Computed values

compound & symmetry & method & formation energy [eV/atom] \\
\hline
Ir$_2$CoB$_2$ & No. 166 & r²SCAN & -0.1 \\
Li$_3$RbCs$_3$Te$_3$ & No. 129 & PBEsol & -0.9 \\